When Rb2HgZnF6 [Fm-3m] is calculated with PBE0, the magnetic moment is 0.00 Bohr magnetons per atom. When CsAgSe [P4/nmm, no. 129] is calculated with HSEsol, the magnetic moment is 0.00 Bohr magnetons per atom.